ωB97M-V//PBE0-D3(BJ) run on the gas-phase reaction SiH3(NsBu2) + NH3 → SiH2(NH2)(NsBu2) + H2 (remark: not checked against measurements; the barrier from the reactants' complex may be much higher) finished: activation enthalpy at 298 K (one step, from separated reactants) = 152.0 kJ/mol, Gibbs energy of activation at 298 K and 1 bar (one step, from separated reactants) = 201 kJ/mol, Gibbs energy of activation at 500 K and 1 bar (one step, from separated reactants) = 235 kJ/mol, Gibbs energy of activation at 700 K and 1 bar (one step, from separated reactants) = 268 kJ/mol
r2SCAN+rVV10 with HSE06 band edges run on h-BN (P63/mmc), Sn on B's site, in the growth that favours it most, with chemical potentials relative to the elements of 0 eV for Sn and -1.77 eV for B (remark: not converged with the cell's size; not checked against measurements) finished: formation energy with Fermi level at valence band top (charge +1) = 3.55 eV, formation energy with Fermi level at valence band top (charge 0) = 5.78 eV, formation energy with Fermi level at valence band top (charge -1) = 8.50 eV, formation energy with Fermi level in mid gap = 5.74 eV
scalar-relativistic Hartree-Fock run on nickel–thallium neutral-atom pair in isolation, lowest electronic state found, relative to the separate atoms (remark: not checked against measurements) finished: interaction energy (0.35 Å apart) = 7995.1 eV, interaction energy (0.4 Å apart) = 5459.5 eV, interaction energy (0.45 Å apart) = 3859.2 eV, interaction energy (0.5 Å apart) = 2784.7 eV, interaction energy (0.6 Å apart) = 1475.4 eV, interaction energy (0.7 Å apart) = 818.4 eV
LAK on r2SCAN geometries run on In2O3 (amorphous), O atom (bonded to 3 In; 3.08 Å from the defect) (the lower in coupling of 2 such) at an O vacancy holding one H (charge -1; as H on metal; the missing O was bonded to 3 In; nearest metals In at 2.1 Å, In at 2.4 Å, In at 2.5 Å, In at 3.2 Å and In at 3.6 Å) (remark: such values missed their lab check; a learned potential made the glass; it may ionize in a larger cell; metals trap two of the electrons, and in HSE06 such forms are almost never as stable as charge +1; includes a lasting rearrangement of the glass) finished: quadrupole coupling C_Q of ¹⁷O = 3.19 MHz
r2SCAN+rVV10 run on originally adsorbate-free Ge(100) with buckled dimer rows in p(2×2) order, with 4.7 HBr nm⁻² added by adsorption, removal of one surface atom as GeBr2(g), 1.28 nm² cell (remark: not checked against measurements; a rebuilt layer, which a real surface needn't reach; an upper bound) finished: removal energy (at the easiest site found, with any ligands taken from the surface) = 2.58 eV
LAK ΔSCF on r2SCAN geometries run on amorphous InGaZnO4, In atom (with a share of the trapped electrons; neighbours O at 2.06, 2.31, 2.31 and 2.38 Å; nearest metal Zn at 2.86 Å; 1.63 Å from the defect) at an O vacancy (charge 0; the missing O was bonded to 3 In and 1 Zn; nearest metals Zn at 1.6 Å, In at 1.6 Å, In at 2.3 Å, In at 2.5 Å and Ga at 3.6 Å) (remark: not checked against measurements; a learned potential made the glass) finished: core-level In 3d binding-energy shift (relative to its element's mean in the defect-free film) = 0.14 eV
hybrid DFT (HSE06) run on an O vacancy in a stack of amorphous SiO2 between Pt(111) electrodes, 1.7 Å from the electrode's outer plane at interface 2, at a site bonded to 2 Pt + 1 Si, 9.9×10¹³ per cm² (remark: one site in one model; run without spin) finished: number of Bader electrons that the electrode gains from the defect = 1.00
transition-state theory on r2SCAN+rVV10 run on pristine Ru(0001), TaCl5 adsorbed on a full inhibitor layer of aniline (bound by aniline → C6H6N* + ½ H2; 1.9 per nm²), less one molecule per cell,, 1.57 nm² cell, gas at 10 Pa (remark: not checked against measurements; with estimated vibrations) finished: log10 of the equilibrium fractional coverage by the intact molecule, ignoring reactions (400 °C) = 0.0
ωB97M-V//ωB97X-D3(BJ) run on gaseous Rh(MeCp)(C2H4)⁺, cation of: (ethylene)(methylcyclopentadienyl)rhodium finished: ground-state spin multiplicity = 2
transition-state theory on ωB97M-V//r2SCAN+rVV10 run on bare rutile-phase TiO2(110) slab, etch step Br2(g) → Br (on 1 O) + Br (on 1 Ti) (Br2 breaking its Br-Br bond), 1.15 nm² cell (remark: not checked against measurements; sensitive to the slab's thickness) finished: log10 of the rate of crossing the barrier in s⁻¹ (from the gas at 1 Torr, per free site, 250 °C) = -2.5, log10 of the rate of crossing the barrier in s⁻¹ (from the gas at 1 Torr, per free site, 600 °C) = -0.7, log10 of the rate constant of crossing the barrier in s⁻¹ (from the adsorbed state, 25 °C) = -6.3, log10 of the rate constant of crossing the barrier in s⁻¹ (from the adsorbed state, 250 °C) = 1.6, log10 of the rate constant of crossing the barrier in s⁻¹ (from the adsorbed state, 600 °C) = 5.8
DFT (r2SCAN) run on moly disilicide (I4/mmm), manganese on the molybdenum sublattice at the (110) stacking fault, with a shift of 1/4[1-11] finished: Bader charge of Mn (on the site nearest the fault plane) = 0.12 e, distance from Mn to its nearest atom (on the site nearest the fault plane) = 2.527 Å, Bader charge of Mn (far from the fault) = 0.23 e, distance from Mn to its nearest atom (far from the fault) = 2.553 Å, relaxation volume (far from the fault) = -4.3 Å³
B2GP-PLYP-D3(BJ)//ωB97X-D3(BJ) run on electron-induced dipolar dissociation of gaseous CF2=CH into F⁻ and C2HF⁺, parent molecule: 2,2-difluorovinyl radical (remark: not checked against measurements) finished: thermochemical threshold energy at 0 K = 10.35 eV
HSE06 ΔSCF on r2SCAN geometries run on HfSiO4 (I41/amd), interstitial H next to interstitial H, charge 0, atom: Hf with 8 O at 2.12 to 2.26 Å and 2 H at 2.22 Å, 2.2 Å from the defect (remark: such values missed their lab check, which had only other elements; the frozen core may make Hf's shifts 10 to 20% too large) finished: core-level Hf 4f binding-energy shift (relative to the perfect crystal) = 0.16 eV
HSE06 (partly with r2SCAN force constants) + T-matrix and Boltzmann transport run on AlSb (F-43m), Zn on Al's site, charge -1, no free-carrier scattering, 1e20 defects/cm³ (remark: the same calculation in r2SCAN missed its lab check on dopants that give free carriers; the defect's scattering is probably a little low) finished: lattice thermal conductivity at 300 K (free paths limited by boundaries to 20 nm) = 5.35 W/(m K), lattice thermal conductivity at 300 K (free paths limited by boundaries to 100 nm) = 12.8 W/(m K), lattice thermal conductivity at 300 K (free paths limited by boundaries to 1000 nm) = 27.0 W/(m K)
r2SCAN+rVV10 run on wz-ZnO, stress-free finished: mean Bader charge of Zn = 1.29 e, mean Bader charge of O = -1.29 e
ωB97X-D3(BJ) run on gaseous GaH(OH)⁻, singlet, anion of: hydrido(hydroxo)gallium finished: Ga-H distance (center to ligand) = 1.759 Å, Ga-O distance = 1.914 Å, H-Ga-O angle = 94 degrees